AgPt (space group P4/mmm) by revPBE (remark: doubtful: the cell and its end members may not have kept one structure) => energy of mixing from Ag and Pt in the Fm-3m structure 52.81 meV/atom
BaSrHfZrO6 (space group Pmmm) by DFT-LDA => calculated band gap 3.34 eV
WMoSi4 (100) surface (space group C2/m), 7.8 Å film by DFT-LDA (remark: doubtful: it includes the strain energy of another functional's geometry) => surface energy 2.70 J/m2
Nb2CN (space group Pmm2), neutral Nb vacancy (V_Nb) (next to 2 C and 4 N), 32-atom cell, from the pure elements by GGA-PBE => defect formation energy 3.95 eV
SiO2 (space group P3121), neutral H interstitial, 27-atom cell by PBE+D3(BJ) => net spin moment of the cell 1 μB, largest spin moment on one atom 0.625 μB
SnGeO2 (space group P4/nmm), neutral Ge vacancy (V_Ge), 32-atom cell, from the pure elements by PET-MAD-S 1.6 (machine-learned potential) (remark: doubtful: it includes the strain energy of another functional's geometry) => defect formation energy 1.00 eV
Ge3N4 (space group P31c), neutral N vacancy (site 4 of 4), 28-atom cell by GGA-PBEsol => mean outward shift of the defect site's first shell of neighbours -0.093 Å, largest shift of a host atom 0.093 Å
ZrSiC2 (space group R3m), neutral interstitial O (O_i), 64-atom cell by HSE06@PBE => calculated widest gap near the Fermi level 1.775 eV, calculated gap between filled and empty levels 1.775 eV